- low-cristobalite SiO2(101) carrying 4.9 single (Q³) SiOH groups per 100 Å², reaction O-Mg(C5H5)* + H2O2 → O-Mg(OOH)* + CpH (co-reactant's ligand exchange; following O-H* + MgCp2 → O-Mg(C5H5)* + CpH; the grafted Mg is bonded to one O and one OH of the surface), 1.63 nm² cell: HSE06-D3(BJ)//r2SCAN+rVV10 (remark: not checked against measurements) reactant adsorption energy (negative if bound) -0.79 eV, reaction energy with reactants and products at infinite separation -0.10 eV, net energy change for adsorption plus surface reaction, starting from separated reactants and excluding product desorption -0.81 eV, desorption energy E_des of the gaseous product 0.70 eV
- dimerized Si(100)-(2×1) with one terminal Si-H bond per dimer atom, etch step H2O2(g) → H2O (near the surface, with no covalent bond to it) + O (on the site's neighbour Si and a further Si), with the surface's Si-Si and P-Si parted (the first reaction of H2O2 near the Si-Si back bond of (*Si)2(*SiH)SiH; doped with P; P in place of a subsurface Si, two bonds from the site), 1.18 nm² cell: RPBE//r2SCAN+rVV10 (remark: not checked against measurements; a state is metallic, and so sensitive to the k-mesh) reactant adsorption energy (negative if bound) 0.14 eV